Within vdW-DF3-opt2, tetragonal V5CoPt4 [P4/mmm, tetragonal] is found to have a near-Fermi-level density of states (DOS, window half-width ≈ 0.2 eV) of 0.867 states/eV per atom.
monoclinic B4P2AsSb [Cm, monoclinic] was studied in DFT (PBEsol), where its polycrystalline P-wave velocity equals 8.211 km/s, its transverse acoustic velocity v_T in polycrystalline form equals 5.244 km/s and its Θ_D (elastic) equals 721.4 K.
Cs4TlBi3 [Pmm2] was studied in r²SCAN+SOC, where its near-Fermi-level density of states (DOS, window half-width ≈ 0.4 eV) equals 0.413 states/eV per atom.
cubic BaNbO3 was studied in HSE12s, where its near-Fermi-level density of states (DOS, window half-width ≈ 0.4 eV) equals 0.218 states/eV per atom.
Within SOGGA, a neutral missing Os atom in monoclinic UOs2Si2 [C2/m, monoclinic] (30-atom host supercell) is found to have a near-Fermi-level density of states (DOS, window half-width ≈ 0.4 eV) of 1.177 states/eV per atom, a net spin magnetic moment per cell of 0.003 μ_B and a highest spin moment of any atom of 1.417 μ_B.
Within SevenNet-0 (machine-learned potential), Mo substituting for Mn in orthorhombic MnAu2 [Pnma, orthorhombic] (site fraction 1/8) is found to have a substitutional energy of 1.0 eV.
Pt2B [Pnnm] was studied in r²SCAN+SOC, where its computed band-gap energy equals 0.0 eV.
Within DFT (PBEsol), tetragonal Mn3Ge [I4/mmm, tetragonal] is found to have a cell parameter a of 3.673 Å and a lattice parameter c of 6.978 Å. In the lab, it shows a = 3.816 Å (D0_22, composition Mn3.4Ge, fct subcell).